Calculated properties

* rhombohedral RuMg3O6 in R-3, No. 148: DFT (r2SCAN) elastic constant (C11) 250 GPa, elastic constant (C12) 102 GPa, elastic constant (C13) 100 GPa, elastic constant (C33) 192 GPa, elastic constant (C44) 62.7 GPa, elastic constant (C14) -5.0 GPa
* trigonal Mg2PbRb3Cl9 in P-3m1, No. 164: r2SCAN+rVV10 field gradient Vzz (Pb) -3.71 ×10²¹ V/m², field gradient's asymmetry (Pb) 0.00, field gradient Vzz (Mg) 0.063 ×10²¹ V/m², field gradient's asymmetry (Mg) 0.00, quadrupole coupling size (Mg) 0.304 MHz, highest NQR line (Mg) 0.091 MHz
* trigonal Np2NiK3O9 in P-3m1, No. 164: hybrid DFT (HSE06) calculated band gap 1.23 eV
* rhombohedral NbAgBa3S6 in R-3c, No. 167: r2SCAN+rVV10 distance to the next valence band 0.00 eV
* Sn6TaOF15 in Cc: DFT (r2SCAN) electron density of states mass 21 m_e, effective density of conduction states at 300 K 2.4e+21 per cm³, distance to the next conduction band 0.00 eV, hole mass 4.6 m_e, hole density of states mass 6.2 m_e, effective density of valence states at 300 K 3.9e+20 per cm³
* orthorhombic Na2CsTeCl in Cmcm, No. 63: r2SCAN+rVV10 shifted to the HSE06 gap refractive index at long wavelengths 1.90, electronic permittivity 3.59, refractive index at 589 nm 1.99, birefringence at long wavelengths 0.061, birefringence at 589 nm 0.090, Abbe number 13
* tetragonal Al2GaTa in I4/mmm, No. 139: DFT (r2SCAN) bulk modulus 145 GPa
* tetragonal ordered Mn3Ge0.5Si0.5 in P4/mmm, No. 123: DFT (r2SCAN) mean interband ε2 from 800 to 2500 nm 24
* monoclinic PdZnCl5 in C2/c, No. 15: DFT (r2SCAN) energy of formation -0.89 eV/atom
* EuAsO3 in P21/m: DFT (r2SCAN) nearest neighbours (As–O) 1.76 Å, nearest neighbours (Eu–O) 2.49 Å
* tetragonal Rh4CoLa2P3 in P-4m2, No. 115: r2SCAN + spin-orbit coupling orbital moments (spins along c, Co) 0.068 μB, orbital moments (spins along a, Co) 0.076 μB
* CoIn6Sn2 in P-62m: DFT (r2SCAN) states at the Fermi level per eV per atom of its element (Co 3d) 0.80, states at the Fermi level per eV per atom of its element (In 5s) 0.11, states at the Fermi level per eV per atom of its element (In 5p) 0.20, states at the Fermi level per eV per atom of its element (Sn 5s) 0.071, states at the Fermi level per eV per atom of its element (Sn 5p) 0.30
* monoclinic AlCsP2Se7 in C2, No. 5: hybrid DFT (HSE06) calculated band gap 2.43 eV
* tetragonal MoAlSr2O6 in I4/mmm, No. 139: r2SCAN+U calculated band gap 0.83 eV
* orthorhombic Sn2Ca3S7 in Ima2, No. 46: r2SCAN+rVV10 distance to the next valence band 0.00 eV
* rhombohedral YNaS2 in R-3m, No. 166: DFT (r2SCAN) mean Bader basin volume (Na) 9.3 Å³, mean Bader basin volume (Y) 14.3 Å³, mean Bader basin volume (S) 33.5 Å³
* tetragonal Sn2InTe4 in I-42d, No. 122: r2SCAN+rVV10 interband ε2 (0.5 eV) 3.5, interband ε2 (0.75 eV) 2.3, interband ε2 (1 eV) 4.1, interband ε2 (1.25 eV) 11, interband ε2 (1.5 eV) 16, interband ε2 (2 eV) 14
* orthorhombic PtIr2Ti3 in Cmmm, No. 65: DFT (r2SCAN) volume 15.0 Å³/atom
* triclinic Sn2Hg3Ag4Se9 in P1, No. 1: r2SCAN+rVV10 energy of formation -0.25 eV/atom
* hexagonal MoVSe4 in P-6m2, No. 187: r2SCAN+rVV10 volume 20.6 Å³/atom
* rhombohedral Cr3Mn3Se8 in R-3m, No. 166: DFT (r2SCAN) magnetisation 0.88 T, spin polarisation at Fermi level 100 %
* tetragonal IrTi in P4/mmm, No. 123: DFT (r2SCAN) mean interband ε2 from 800 to 2500 nm 9.7
* cubic Cr2CuSe4 in Fd-3m, No. 227: DFT (r2SCAN) wavelength (dip in reflectance) 420 nm, reflectance (dip in reflectance) 32 %
* orthorhombic SnInZnS4 in Imma, No. 74: DFT (r2SCAN) interband ε2 (0.5 eV) 0.20, interband ε2 (0.75 eV) 0.01, interband ε2 (1 eV) 0.15, interband ε2 (1.25 eV) 0.86, interband ε2 (1.5 eV) 1.2, interband ε2 (2 eV) 0.88
* Cs2PtPa3O12 in R-3m: r2SCAN shifted to the HSE06 gap calculated onset above band gap 0.11 eV, onset of direct absorption at 10 per μm 1.20 eV, direct absorption at 589 nm 28 per μm, efficiency of an ideal solar cell 0.5 μm thick by direct absorption 22.6 %
* Nd3Si2O8Cl in Pnma: r2SCAN shifted to the HSE06 gap (remark: 4f levels left out) onset of direct absorption at 1 per μm 6.67 eV, calculated onset above band gap 0.73 eV, onset of direct absorption at 10 per μm 7.28 eV, direct absorption at 589 nm 0.00 per μm, efficiency of an ideal solar cell 0.5 μm thick by direct absorption 0.0 %
* rhombohedral Sn2Ag2Mg2Y in R-3m, No. 166: DFT (r2SCAN) states at Fermi level with spin-orbit coupling 0.26 per eV per atom
* Sr2CuAl in R3m: r2SCAN+rVV10 unscreened plasma energy of free electrons 3.42 eV, least unscreened plasma energy over polarisations 3.03 eV, lowest plasmon 9.69 eV, plasmonic quality −ε1/ε2 at 633 nm 1.7, sunlight absorbed by an opaque piece 32 %, daylight through a 10 nm film 58 %
* Ti4Ge2CO in P-3m1: DFT (r2SCAN) interband ε2 (0.5 eV) 54, interband ε2 (0.75 eV) 48, interband ε2 (1 eV) 57, interband ε2 (1.25 eV) 31, interband ε2 (1.5 eV) 26, interband ε2 (2 eV) 19
* Y4Bi3P in Cmmm: r2SCAN+rVV10 wavelength (dip in reflectance) 510 nm, reflectance (dip in reflectance) 35 %
* rhombohedral Co15Mg2La2 in R-3m, No. 166: DFT (r2SCAN) nearest neighbours (Co–Co) 2.41 Å, nearest neighbours (Mg–Mg) 2.57 Å, nearest neighbours (La–Co) 2.98 Å
* tetragonal V4EuCs2O12 in P4/mmm, No. 123: DFT (r2SCAN) plasma frequency 0.50 eV, rms Fermi velocity 0.59 ×10⁵ m/s, resistivity times mean free path 150 ×10⁻¹⁶ Ω m², lowest plasma frequency 0.49 eV, highest plasma frequency 0.54 eV, resistivity times mean free path along best axis 105 ×10⁻¹⁶ Ω m²